First-principles data

DFT (PBEsol) gives ordered Mg0.5Zn0.5O (space group P-4m2) (under biaxial strain of +2% in the (001) plane, other dimensions fixed) an E_strain of 7.542 meV atom⁻¹ and an avg. in-plane stress (+ = tension) of 5.192 GPa. DFT (PBEsol) predicts that AlBN2 (space group P-4m2) (+1.5% equibiaxial strain in (110)) has an E_strain of 4.841 meV atom⁻¹ and an avg. in-plane stress (+ = tension) of 6.462 GPa. SOGGA11 predicts that OsRbCsO2F4 (space group Cm) (-1.5% equibiaxial strain in (001)) has an E_strain of 1.961 meV atom⁻¹ and an avg. in-plane stress (+ = tension) of -0.551 GPa. PET-OMat-S+D3(BJ) (machine-learned potential) predicts that MgAs2 (space group I4122) (+1.8% shear strain between [110] and [001]) has an E_strain of 0.531 meV atom⁻¹ and a σ_shear of 0.389 GPa. PET-OMat-S (machine-learned potential) gives CoTiGe (space group P-62m) (ε_[11-20] = -3.6%, uniaxial) an E_strain of 10.63 meV atom⁻¹ and an applied uniaxial stress (σ > 0 for tension) of -6.899 GPa. r2SCAN+D3(BJ) predicts that BiSbSTeSe (space group Cm) (-1% equibiaxial strain in (100)) has an E_strain of 1.477 meV atom⁻¹ and an avg. in-plane stress (+ = tension) of -0.816 GPa. r2SCAN+D3(BJ) predicts that BiSbOS2 (space group P4/nmm) (under biaxial strain of +3% in the (001) plane, other dimensions fixed) has an E_strain of 24.28 meV atom⁻¹ and an avg. in-plane stress (+ = tension) of 5.792 GPa. PBEsol+U predicts that Zn2MgO3 (space group I-4m2) (+1% equibiaxial strain in (001)) has an E_strain of 0.678 meV atom⁻¹ and an avg. in-plane stress (+ = tension) of 1.010 GPa.